Computed values

trigonal Mg$_{2}$Al$_{2}$S$_{2}$Se$_{3}$ (space group P-3m1) / PET-OMat-S+D3(BJ) (machine-learned potential) / C44: 13.48 GPa / Poisson's ratio (Voigt–Reuss–Hill average): 0.264
tetragonal MgNiP (space group P4/nmm) / PET-OMat-S (machine-learned potential) / C44: 59.27 GPa / Poisson's ratio (Voigt–Reuss–Hill average): 0.294 / longitudinal wave velocity of the polycrystalline aggregate: 6.262 km/s / transverse acoustic velocity v$_{T}$ in polycrystalline form: 3.380 km/s / Debye characteristic temperature from elastic data: 463.1 K
trigonal Zr$_{5}$TiN$_{6}$ (space group P-3m1) / PET-OMAD-S (machine-learned potential) / C44: 179.2 GPa / Poisson's ratio (Voigt–Reuss–Hill average): 0.266 / longitudinal wave velocity of the polycrystalline aggregate: 7.712 km/s / transverse acoustic velocity v$_{T}$ in polycrystalline form: 4.357 km/s / Debye characteristic temperature from elastic data: 641.6 K
tetragonal WTiPd$_{4}$ (space group P4/mmm) / PET-OMAD-S (machine-learned potential) / C44: 93.51 GPa / Poisson's ratio (Voigt–Reuss–Hill average): 0.332 / longitudinal wave velocity of the polycrystalline aggregate: 4.907 km/s / transverse acoustic velocity v$_{T}$ in polycrystalline form: 2.460 km/s / Debye characteristic temperature from elastic data: 334.5 K
Sr2TiGaN (space group P4/mmm) / SevenNet-l3i5 (machine-learned potential) / C44: 34.38 GPa / Poisson's ratio (Voigt–Reuss–Hill average): 0.365 / longitudinal wave velocity of the polycrystalline aggregate: 4.261 km/s / transverse acoustic velocity v$_{T}$ in polycrystalline form: 1.966 km/s / Debye characteristic temperature from elastic data: 228.6 K
tetragonal Ca$_{2}$Rh (space group I4/mcm) / PET-OMat-S (machine-learned potential) / C44: 12.28 GPa / Poisson's ratio (Voigt–Reuss–Hill average): 0.305 / longitudinal wave velocity of the polycrystalline aggregate: 4.208 km/s / transverse acoustic velocity v$_{T}$ in polycrystalline form: 2.230 km/s / Debye characteristic temperature from elastic data: 250.1 K
cubic NbTiMo$_{2}$ (space group F-43m) / GGA-PBEsol / C44: 45.23 GPa / isotropically averaged Drude plasma energy: 7.709 eV / bulk resistivity × MFP, directional mean: 5.205 10⁻¹⁶ Ω m² / Poisson's ratio (Voigt–Reuss–Hill average): 0.371 / longitudinal wave velocity of the polycrystalline aggregate: 5.745 km/s / transverse acoustic velocity v$_{T}$ in polycrystalline form: 2.600 km/s
TiPtCuAl (space group F-43m) / GGA-PBEsol / C44: 99.62 GPa / Poisson's ratio (Voigt–Reuss–Hill average): 0.384
TaSb2N3 (space group P4/mmm) / MACE-MPA-0 (machine-learned potential) / C44: 13.74 GPa / Poisson's ratio (Voigt–Reuss–Hill average): 0.328
hexagonal KIBr$_{2}$ (space group P6$_{3}$/mmc) / LDA / C44: -1.69 GPa
tetragonal yttrium fluoroselenide (YSeF) (space group P4/nmm) / SevenNet-l3i5 (machine-learned potential) / C44: 41.67 GPa / Poisson's ratio (Voigt–Reuss–Hill average): 0.313 / longitudinal wave velocity of the polycrystalline aggregate: 5.130 km/s / transverse acoustic velocity v$_{T}$ in polycrystalline form: 2.675 km/s / Debye characteristic temperature from elastic data: 339.6 K
PdAuAgIn (space group I-4m2) / SevenNet-0 (machine-learned potential) / C44: 23.47 GPa / Poisson's ratio (Voigt–Reuss–Hill average): 0.436 / longitudinal wave velocity of the polycrystalline aggregate: 3.301 km/s / transverse acoustic velocity v$_{T}$ in polycrystalline form: 1.114 km/s / Debye characteristic temperature from elastic data: 144.0 K